With HSE06, we obtain for CaEu(CN2)Br2 [Cm, #8] a calculated minimum direct band gap of 3.35 eV.